* BaSrCd₂F₈ [I-4]: r²SCAN shifted to the HSE06 gap onset of direct absorption at 1 per μm 6.82 eV, calculated onset above band gap 0.26 eV, onset of direct absorption at 10 per μm 7.31 eV, direct absorption at 589 nm 0.00 per μm, efficiency of an ideal solar cell 0.5 μm thick by direct absorption 0.0 %
* C₈H₁₂Cl₂N₄Zn [P-1]: r²SCAN+rVV10 shifted to the HSE06 gap onset of direct absorption at 1 per μm 3.96 eV, calculated onset above band gap 0.42 eV, onset of direct absorption at 10 per μm 4.45 eV, direct absorption at 589 nm 0.00 per μm, efficiency of an ideal solar cell 0.5 μm thick by direct absorption 0.4 %
* C₇H₁₄CuN₄S₂ [P2₁]: r²SCAN+rVV10 shifted to the HSE06 gap onset of direct absorption at 1 per μm 3.14 eV, calculated onset above band gap 0.01 eV, onset of direct absorption at 10 per μm 3.21 eV, direct absorption at 589 nm 0.00 per μm, efficiency of an ideal solar cell 0.5 μm thick by direct absorption 2.8 %
* CaFe3Si4O12 [C2]: r²SCAN+U shifted to the HSE06 gap onset of direct absorption at 1 per μm 3.34 eV, calculated onset above band gap 0.18 eV, onset of direct absorption at 10 per μm 6.48 eV, direct absorption at 589 nm 0.00 per μm, efficiency of an ideal solar cell 0.5 μm thick by direct absorption 1.1 %